Ta4Ir5 [I4/mmm], Ag substituting for Ir (next to 6 Ir and 6 Ta), 1 in 15 | PBEsol | average DOS within approximately ±0.4 eV of the Fermi level 0.681 states/eV per atom
HfZrB4 [P6/mmm], (11-20) surface, 6.3 Å film | BEEF-vdW | average DOS within approximately ±0.2 eV of the Fermi level 0.414 states/eV per atom
K$_{3}$Nb$_{2}$BiO$_{9}$ [P$\bar{3}$m1, #164] | HSE06 | theoretical largest gap near E$_{F}$ 2.586 eV | theoretical highest occupied to lowest unoccupied eigenvalue gap 2.586 eV
Ir$_{2}$NiCu$_{2}$Al$_{3}$ [Cmm2, #35], $\mathrm{Co_{Ni}}$ center, 1 in every 4 substituted | r²SCAN | substitutional energy 0.21 eV